Simulation summary

[HSE06 + one-dimensional multiphonon theory] α-Al2O3 (R-3c), Na on Al's site, net spin 1 μB at charge -1 and 0 μB at charge -2 (remark: the carrier changes its orbital on the way; from an extrapolated curve; near or past the s-wave limit, so it only shows fast capture; such values missed their lab check badly, and real capture can be far faster): direct multiphonon hole capture cross-section at 300 K, charge state -2 = 3.6e-13 cm², direct multiphonon hole capture cross-section at 150 K, charge state -2 = 6.9e-13 cm², direct multiphonon hole capture cross-section at 450 K, charge state -2 = 2.5e-13 cm², nonradiative hole capture coefficient at 300 K, direct multiphonon emission, for a centre initially in charge state -2 = 2.9e-06 cm³/s, activation energy of the hole capture cross section near 300 K for charge state -2 = -0.02 eV